Computed values

1. lone Mo adatom on the In-alloyed Al(111) surface, with In in 25% of top-layer sites: r2SCAN+rVV10 (remark: this method missed its lab check on metal adatoms; functionals disagree on its spin; the added element's arrangement is assumed; one such structure, met by chance) adsorption energy from the free atom, once it has entered or rearranged the surface -5.647 eV
2. single adatom of Mn at a step of type A (square microfacet) on Ag(111): r2SCAN+rVV10 (remark: this method missed its lab check on metal adatoms; one such structure, met by chance) adsorption energy from the free atom, once it has entered or rearranged the surface -2.833 eV
3. single adatom of Fe at a step of type A (square microfacet) on Pd(111): PBEsol (remark: the same calculation in r2SCAN+rVV10 missed its lab check on metal adatoms; one such structure, met by chance) adsorption energy from the free atom, once it has entered or rearranged the surface -5.611 eV